First-principles data

Crystal & Symmetry & System & Theory & Remark & Result \\
\hline
As3 Ga5 Sb2(100) surface & I$\bar{4}$m2 & 6.2 Å thick film & r²SCAN & - & electron affinity 4.68 eV \\
Cu1 P1 Pt1 S2 & Cmc2$_{1}$ & neutral antisite phosphorus on the sulfur sublattice (PS) (next to 2 Cu and 2 Pt), 30 atoms/cell & r²SCAN & - & calculated energy separation between the highest filled and lowest empty states 0.000 eV \\
In1 Pt2 Sc2 & P4/mbm & neutral vacancy on the scandium sublattice (VSc), 30-atom cell, chemical potentials of the pure elements & r²SCAN & - & defect formation enthalpy ΔH$_{f}$ 3.59 eV \\
Ba1 In1(001) surface & Cmcm & 5.5 Å thick film & r²SCAN & - & density of states within about 0.2 eV of the Fermi energy 1.041 states/eV per atom \\
β-MgMoO$_{4}$ & C2/m & substitutional chromium impurity at the magnesium site (CrMg) (site 1 of 2), 1/4 substitution & GGA-PBEsol & - & total magnetic moment per cell 4 μ_B; largest atomic spin magnetic moment 2.833 μ_B \\
Ni2 Np1 Si2 & I4/mmm & neutral vacancy on the silicon sublattice (VSi), 40 atoms/cell & LDA & - & density of states within about 0.4 eV of the Fermi energy 1.754 states/eV per atom; spin polarization near E$_{F}$ 1.52 %; total magnetic moment per cell 0.259 μ_B; largest atomic spin magnetic moment 3.176 μ_B \\
Mo1 O4 P1 & Cmcm & substitutional vanadium impurity at the molybdenum site, 1/8 substitution & r²SCAN & not the ground state & total magnetic moment per cell 23 μ_B; largest atomic spin magnetic moment 1.984 μ_B \\
C1 N4 Nb8 & P4/mmm & substitutional silicon impurity at the carbon site (SiC), 1/4 substitution & r2SCAN+SOC & - & density of states within about 0.4 eV of the Fermi energy 0.612 states/eV per atom \\
As1 S1 Sc1(100) surface & P4/nmm & 10.9 Å thick film & LDA & - & E$_{vac}$ − E$_{VBM}$ 5.21 eV \\
Mg1 S8 Sr3 Y3 & R$\bar{3}$m & neutral carbon at an interstitial site (C$_\text{i}$), 30-atom cell, chemical potentials of the pure elements & GGA-PBEsol & - & defect formation enthalpy ΔH$_{f}$ 3.63 eV \\
B4 Hf1 Ir3 & P$\bar{3}$ & neutral vacancy on the iridium sublattice (VIr), 48 atoms/cell & r2SCAN+SOC & - & density of states within about 0.4 eV of the Fermi energy 0.226 states/eV per atom \\
Ba5 Nb1 O15 Ta3 & P3m1 & - & HSE & - & calculated bandgap energy 4.54 eV \\
Ga5 In1 S3 Se2 Te1 & Cm & - & r2SCAN+rVV10 & - & calculated bandgap energy 1.39 eV \\
Mn1 Ni1 Pd6 & P4/mmm & substitutional copper impurity at the nickel site (CuNi), 1/4 substitution & GGA-PBEsol & doubtful & total magnetic moment per cell 22.65 μ_B \\
Ag2 Al1 Cu3(001) surface & P2/m & 13.1 Å thick film & HSE12 & - & work function φ 4.65 eV \\
Pd1 Sn1(10$\bar{1}$0) surface & P6$_{3}$/mmc & 3.5 Å thick film & HSE & - & work function φ 4.45 eV \\
Ba1 Bi2 Ca1 Hg1 & Cmc2$_{1}$ & - & SevenNet-l3i5 (machine-learned potential) & - & minimum optical phonon frequency ω$_{min}$ at the Γ point (imaginary modes negative) 18.74 cm^-1 \\
Ge1 Mg2 N4 Si1(110) surface & Pmn2$_{1}$ & 8.4 Å thick film & rev-vdW-DF2 & - & electron affinity 2.97 eV \\
α-Ta2C & P-3m1 & Sc substituting for Ta, 1 in 18 & GGA-PBEsol & - & density of states within about 0.4 eV of the Fermi energy 0.375 states/eV per atom \\
MgSc2Ru4Al & P4/mmm & Sn substituting for Al, 1 in 4 & AM05 & - & density of states within about 0.4 eV of the Fermi energy 1.024 states/eV per atom \\
delafossite LaCuO2 & R-3m & Na substituting for La, 1 in 8 & SOGGA & doubtful: it includes the strain energy of another functional's geometry & substitution energy E$_{sub}$ 6.84 eV \\
At3 Cs1 K2(10$\bar{1}$0) surface & P$\bar{3}$m1 & 9.0 Å thick film & GGA-PBEsol & - & calculated minimum direct band gap 2.359 eV \\
CsSnF2Br & Cm & (010) surface, 3.6 Å film & BEEF-vdW & doubtful: it includes the strain energy of another functional's geometry & surface formation energy 0.16 J m⁻² \\
Sc2Cr2CSi2 & C2/m & - & GGA-PBEsol & without LO-TO splitting & highest phonon wavenumber at q = 0 (without LO–TO splitting) 784 cm^-1 \\
Al3 Ni2 Pd1(101) surface & P4/mmm & 13.8 Å thick film & optB86b-vdW & - & density of states within about 0.2 eV of the Fermi energy 0.454 states/eV per atom \\
Cs2MoOBr5 & I4mm & (100) surface, 7.5 Å film & LDA & - & magnetic moment 0.11 μ_B/atom \\
O3 Sr1 V1(010) surface & P2$_{1}$/m & 7.9 Å thick film & r²SCAN & - & electron affinity 2.31 eV \\
Hf2 N4 Ti1 Zr1 & P4/mmm & substitutional oxygen impurity at the nitrogen site (ON) (next to 4 Hf and 2 Zr), 1/16 substitution & MACE-MPA-0 (machine-learned potential) & - & substitution energy E$_{sub}$ -1.26 eV \\
BaRhZn2 & R3m & (11-20) surface, 8.7 Å film & r²SCAN & - & work function φ 2.89 eV \\
Ta3NbMoS10 & R3m & - & r2SCAN+D3(BJ) & - & unit cell dimension a 3.293 Å; c-axis length 91.19 Å \\
Mo2 Nb2 S3 Se5 & Cm & two-dimensional crystal, N = 2 layers & r2SCAN+rVV10 & doubtful & E$_{vac}$ − E$_{VBM}$ 5.85 eV \\
Li2SrGeS4 & I-42m & (100) surface, 9.8 Å film & PET-OMAD-S (machine-learned potential) & - & surface formation energy 0.44 J m⁻² \\